Formula	Space group	System	Method	Remark	Result
TaW2Mo(010) surface	#71	8.9 Å slab	DFT-HSE06	-	N(E) within ~0.2 eV of E_F 0.513 states/eV per atom
Hf7TiC8	P4/mmm	-	rev-vdW-DF2+U	-	N(E) within ~0.4 eV of E_F 0.144 states/eV per atom
BiTe	P-3m1	Pt substituting for Bi (site 2 of 3), 1 in 18	r2SCAN+D3(BJ)	-	lattice parameter along the a axis 4.390 angstrom; lattice parameter c 24.41 angstrom; doped-site bond distance d_avg, averaged over the 6 nearest neighbours 2.790 angstrom; ΔV_atom/V_atom -2.130 %
CaPd4Ga2Al(10-10) surface	#166	5.0 Å slab	HSEsol	-	workfunction 4.0 eV
ScRhSi3	Cmmm	-	PET-OMAD-S (machine-learned potential)	without LO-TO splitting	highest Γ-point phonon frequency 480 cm-1
CsP2H3O6	P-1	S substituting for P (site 2 of 2), 1 in 4	HISS	-	calculated E_LUMO − E_HOMO 3.131 eV; M_tot per cell 1 μ_B; largest local magnetic moment (spin contribution) 0.101 μ_B
AlBiSe	#11	nanosheet, 2-layer	HSE06+D3	-	calculated band gap 1.3 eV
Pd3NiCu2(110) surface	#123	6.2 Å slab	HISS	-	magnetic moment 0.3 μB/atom